compound, symmetry, system, theory, mean density of states in a window of roughly ±0.2 eV centred on E_F [states/eV per atom], largest local magnetic moment (spin contribution) [μ_B]
ZrCoPt2 (100) surface, "I4/mmm, #139", 3.9 Å film, AM05, 1.198, 1.655